Simulation summary

| compound | case | theory | remark | stable charge state q at E_F = E_V (4H-SiC) [e] | stable charge state for E_F at the 4H-SiC conduction band minimum [e] |
|---|---|---|---|---|---|
| C on Si's site near the interface of nitrided SiO2 on the polar faces of 4H-SiC | 3.2 Å into the 4H-SiC from interface 1, the Si face, (0001), of 4H-SiC against nitrided SiO2, at a site bonded to 4 C | r²SCAN | one site in one model; shallow levels aren't counted | 1 | -1 |